- Cl<sub>8</sub>Cs<sub>3</sub>NaZn<sub>2</sub> (space group P-3m1): r2SCAN+rVV10 EFG V<sub>zz</sub> (Na) -0.27 ×10²¹ V/m², (V<sub>xx</sub> − V<sub>yy</sub>)/V<sub>zz</sub> at the Na site 0.00, magnitude of e²qQ/h at the Na site 0.677 MHz, highest Na NQR frequency 0.339 MHz, EFG V<sub>zz</sub> (Zn) -3.54 ×10²¹ V/m², (V<sub>xx</sub> − V<sub>yy</sub>)/V<sub>zz</sub> at the Zn site 0.00
- PtBi5 (space group Cm): r2SCAN+rVV10 Pt 5d partial density of states at the Fermi level per eV per Pt atom 0.16, Bi 6s partial density of states at the Fermi level per eV per Bi atom 0.021, Bi 6p partial density of states at the Fermi level per eV per Bi atom 0.35
- FeTiMoO6 (space group P42nm): r2SCAN+U EFG V<sub>zz</sub> (Fe) 15.0 ×10²¹ V/m², (V<sub>xx</sub> − V<sub>yy</sub>)/V<sub>zz</sub> at the Fe site 0.50, EFG V<sub>zz</sub> (Ti) -0.79 ×10²¹ V/m², (V<sub>xx</sub> − V<sub>yy</sub>)/V<sub>zz</sub> at the Ti site 0.81, magnitude of e²qQ/h at the Ti site 4.73 MHz, highest Ti NQR frequency 0.943 MHz
- Pd<sub>7</sub>Zn<sub>3</sub> (space group C2/m): r2SCAN bulk elastic modulus 165 GPa
- Br<sub>6</sub>CdK<sub>2</sub>Mn (space group P2<sub>1</sub>/c): r2SCAN+U+rVV10 occupation n_4p per Br atom 5.7, occupied Br 4p band center relative to the valence band maximum -1.65 eV
- Co<sub>2</sub>CsO<sub>6</sub>Pa (space group Cmcm): HSE06 calculated minimum direct band gap 3.44 eV, calculated energy gap including spin-orbit interaction 3.31 eV
- Ca<sub>3</sub>Hf<sub>2</sub>N<sub>6</sub>Ta (space group C2/m): r2SCAN width of the hyperbolic frequency range 0.00 eV, average interband contribution to Im(ε) in the 800–2500 nm range 1.3
- KErSnCl6 (space group P312): r2SCAN+rVV10 (remark: 4f levels left out) hull distance 38 meV per atom, mass per unit volume 3.20 g cm⁻³, formation energy with SOC -2.106 eV per atom
- C9H17B9FeO2 (space group P-1): r2SCAN+rVV10 occupation n_3d per Fe atom 6.8, occupied Fe 3d band center relative to the valence band maximum -2.20 eV, occupation n_1s per H atom 0.8, occupied H 1s band center relative to the valence band maximum -4.86 eV, occupation n_2p per B atom 2.2, occupied B 2p band center relative to the valence band maximum -3.59 eV
- Ga<sub>4</sub>NiRh<sub>5</sub> (space group P4/mmm): r2SCAN DOS(E<sub>F</sub>) 0.37 per eV per atom
- InMg<sub>2</sub>Rh<sub>4</sub>Sn (space group P4/mmm): r2SCAN second-order elastic constant C<sub>11</sub> 282 GPa, second-order elastic constant C<sub>12</sub> 87.4 GPa, second-order elastic constant C<sub>13</sub> 112 GPa, second-order elastic constant C<sub>33</sub> 255 GPa, second-order elastic constant C<sub>44</sub> 97.4 GPa, second-order elastic constant C<sub>66</sub> 71.1 GPa
- C12H11ClN4O (space group P-1): r2SCAN+rVV10 hole effective mass at 19° from the normal to the ac plane 4.2 m₀, valence-band hole effective mass at an angle of 20° to a 15 m₀
- B<sub>2</sub>F<sub>8</sub>H<sub>6</sub>N<sub>2</sub> (space group P-1): r2SCAN+rVV10 average QTAIM charge of B 2.52 e, average QTAIM charge of N -0.78 e, average QTAIM charge of H 0.56 e, average QTAIM charge of F -0.85 e
- Co<sub>3</sub>Mn<sub>2</sub>Zn (space group Cmmm): r2SCAN wavelength of the dip in reflectivity 610 nm, reflectivity at the dip wavelength 47 %
- MoVW<sub>2</sub> (space group Immm): r2SCAN second-order elastic constant C<sub>11</sub> 494 GPa, second-order elastic constant C<sub>12</sub> 176 GPa, second-order elastic constant C<sub>13</sub> 169 GPa, second-order elastic constant C<sub>22</sub> 446 GPa, second-order elastic constant C<sub>23</sub> 225 GPa, second-order elastic constant C<sub>33</sub> 429 GPa
- calcium zirconate (space group Cmcm): r2SCAN electron effective mass along [010] 0.49 m₀, electron effective mass along c 0.52 m₀, conduction-band effective mass along a 2.4 m₀
- Co2NiGe (space group I4/mmm): r2SCAN Co 3d partial density of states at the Fermi level per eV per Co atom 1.02, Ni 3d partial density of states at the Fermi level per eV per Ni atom 0.40, Ge 4s partial density of states at the Fermi level per eV per Ge atom 0.046, Ge 4p partial density of states at the Fermi level per eV per Ge atom 0.29
- Nb<sub>2</sub>V<sub>2</sub>W<sub>3</sub> (space group C2/m): r2SCAN ρλ product along the least favorable axis 10.8 ×10⁻¹⁶ Ω m²
- Nb12O29(SeO4) (space group C2): r2SCAN volume per atom 14 Å3/atom
- Ni<sub>2</sub>O<sub>6</sub>PdTi (space group R3): r2SCAN+U shifted to the HSE06 gap calculated onset energy in excess of the band gap E<sub>g</sub> 0.18 eV, absorption threshold for vertical transitions at α = 10 μm⁻¹ 2.55 eV, coefficient of direct absorption for 589 nm light 0.00 per μm, ideal solar cell efficiency η (thickness L = 0.5 μm, direct absorption) 14.7 %
- Ag<sub>3</sub>AuS<sub>2</sub> (space group I4<sub>1</sub>32): r2SCAN energy separation between the two highest valence bands 0.00 eV
- BiCa<sub>2</sub>IrN (space group P4/mmm): r2SCAN Ca 3d partial density of states at the Fermi level per eV per Ca atom 0.16, Ir 5d partial density of states at the Fermi level per eV per Ir atom 0.71, Bi 6s partial density of states at the Fermi level per eV per Bi atom 0.019, Bi 6p partial density of states at the Fermi level per eV per Bi atom 0.79, N 2p partial density of states at the Fermi level per eV per N atom 0.25
- CuIrO<sub>6</sub>Sr<sub>3</sub> (space group C2/c): r2SCAN EFG V<sub>zz</sub> (Cu) -4.59 ×10²¹ V/m², (V<sub>xx</sub> − V<sub>yy</sub>)/V<sub>zz</sub> at the Cu site 0.39, magnitude of e²qQ/h at the Cu site 24.4 MHz, highest Cu NQR frequency 12.5 MHz
- HfMn<sub>9</sub>W<sub>2</sub> (space group R-3m): r2SCAN DOS(E<sub>F</sub>) (with SOC) 0.86 per eV per atom, atomization energy per atom with SOC 4.07 eV per atom
- CrMg<sub>30</sub>NiO<sub>32</sub> (space group P4/mmm): r2SCAN+U magnetic moment 0.1 Bohr magnetons per atom
- Rh<sub>4</sub>SrZn<sub>8</sub> (space group I4/mmm): r2SCAN ε<sub>1</sub> at 633 nm -3.7, imaginary part of the dielectric constant at a wavelength of 633 nm 12
- BaCaCrF<sub>7</sub> (space group P2/c): r2SCAN+U second-order elastic constant C<sub>46</sub> 1.7 GPa
- Cl<sub>8</sub>FrPd<sub>2</sub> (space group P2/m): r2SCAN+rVV10 volume per atom 29 Å3/atom
- Al<sub>8</sub>La<sub>3</sub>Sc (space group R3m): r2SCAN width of the hyperbolic frequency range 0.00 eV, average interband contribution to Im(ε) in the 800–2500 nm range 51
- AuCu<sub>2</sub>Hf (space group Pmmn): r2SCAN ρλ product along the least favorable axis 17.4 ×10⁻¹⁶ Ω m²
- Ir<sub>2</sub>Si<sub>4</sub>Y<sub>3</sub> (space group C2/m): r2SCAN abs. cross section per particle volume (small sphere in water, 400–700 nm) 19 μm²/μm³, abs. cross section per particle volume (small sphere in water, 700–1350 nm) 6.3 μm²/μm³
- KSn (space group I4<sub>1</sub>/acd): r2SCAN bulk-to-shear modulus ratio 1.58, longitudinal sound velocity 2.80 km s⁻¹, v<sub>t</sub> 1.64 km s⁻¹, average sound velocity 1.82 km s⁻¹, θ<sub>D</sub> 161 K, minimum lattice thermal conductivity 0.30 W/(m K)